DFT results

compound & symmetry & case & theory & remark & surface energy [J/m²] \\
\hline
cubic Na$_3$BaMo$_4$O$_{12}$ & Im-3, #204 & (321)-oriented surface & r2SCAN & - & 1.35 \\
trigonal Sr$_5$Ta$_4$O$_{15}$ & P-3m1, #164 & (10-13)-oriented surface & r2SCAN & - & 1.13 \\
HoPd2Pb & Fm-3m & (111) surface & r2SCAN & - & 1.15 \\
SrCu2Al2 & I4/mmm & (104) surface & r2SCAN & - & 1.09 \\
tetragonal W$_2$B & I4/mcm, #140 & (211)-oriented surface & r2SCAN & - & 3.28 \\
spinel CoCr2O4 & Fd-3m & (311) surface & r2SCAN & may be polar & 1.90 \\
rhombohedral Ba$_3$NF$_3$ & R-3, #148 & (2-1-13)-oriented surface & r2SCAN+rVV10 & - & 0.43 \\
KY4Ge5 & Cmcm & (010) surface & PBEsol & - & 0.09 \\
orthorhombic Li$_2$SrBr$_4$ & Imma, #74 & (100)-oriented surface & r2SCAN & - & 0.17 \\
triclinic Y$_5$TaWO$_{12}$ & P-1, #2 & (001)-oriented surface & r2SCAN & may be polar & 1.27 \\
orthorhombic NaY$_2$CuSe$_4$ & Cmcm, #63 & (011)-oriented surface & r2SCAN & - & 0.56 \\
Cr3O5 & Cmcm & (011) surface & r2SCAN+rVV10 & - & 1.48 \\
tetragonal Ag$_2$HgSnS$_4$ & I-4, #82 & (211)-oriented surface & r2SCAN+rVV10 & perhaps lowered by a distortion & 0.52 \\
LiTiV2N4 & Cmmm & (010) surface & PBEsol & - & 1.18 \\
rhombohedral PbBO$_3$ & R-3, #148 & (01-12)-oriented surface & r2SCAN & - & 0.64 \\
K2PbSnBr2Cl4 & P21/c & (010) surface & r2SCAN+rVV10 & - & 0.21 \\
tetragonal Zr$_4$TiGe$_3$ & I4/mcm, #140 & (301)-oriented surface & r2SCAN & - & 1.89 \\
monoclinic CsRb$_3$Cd$_4$Cl$_{12}$ & Pm, #6 & (121)-oriented surface & r2SCAN+rVV10 & - & 0.38 \\
tetragonal SrLa$_2$Co$_2$ThO$_8$ & P4/nbm, #125 & (001)-oriented surface & r2SCAN & - & 0.92 \\
triclinic In$_7$GeCAs$_7$S$_{32}$ & P1, #1 & (-111)-oriented surface & r2SCAN+rVV10 & - & 0.46 \\
tetragonal SrSc$_8$Mg$_{23}$ & P4/mmm, #123 & (110)-oriented surface & r2SCAN & - & 0.96 \\
trigonal Ni$_2$Ga$_2$Ge & P-3m1, #164 & (10-10)-oriented surface, spin polarization neglected & r2SCAN & - & 1.04 \\
orthorhombic Mn$_2$Os$_3$Si & Immm, #71 & (010)-oriented surface & r2SCAN & - & 2.66 \\
monoclinic HfAu$_9$ & C2/m, #12 & (20-1)-oriented surface & r2SCAN & - & 1.06 \\